DFT-r2SCAN predicts that Hf4AuH4 in P-4m2 (no spin) has a V/N of 13 Å3/atom.